Computed values

Formula	Symmetry	System	Functional	Remark	Result	observed
1T-titanium diselenide	-	substitutional gold impurity at the titanium site (Au_Ti), 1 of 9 replaced	rev-vdW-DF2	doubtful: it includes the strain energy of another functional's geometry	substitution energy 4.36 eV	-
Sr2AgBi	Fm-3m	(110) surface plane, 8.4 Å thin film	optB86b-vdW	-	WF 3.20 eV	-
YSc2Pd3	P4/mmm	(110) surface plane, 4.7 Å thin film	r2SCAN+D3(BJ)	-	surface energy 1.42 J/m^2	-
MnPdPt4	C2/m	-	r2SCAN	not the ground state	bulk modulus B 221 GPa	-
Nb2MoZn	P4/mmm	(110) surface plane, 6.9 Å thin film	r2SCAN+SOC	-	WF 4.63 eV	-
HfZrIr2W2	Imm2	-	PBEsol	-	bulk modulus B 252 GPa	-
copper(I) oxide	Pn-3m	substitutional beryllium impurity at the copper site (Be_Cu), dopant: Be, 3.12%	r2SCAN+D3(BJ)-ATM	-	theoretical max. energy gap near EF 0.686 eV; theoretical gap between the highest occupied and lowest unoccupied levels 0.000 eV	undoped Cu2O (cuprite, Pn-3m): band gap = 2.1 eV
Hf4Zr3Ti	Pmn2_1	substitutional sodium impurity at the zirconium site (Na_Zr) (site 1 of 2), 1 of 12 replaced	PBEsol	-	substitution energy 1.98 eV	-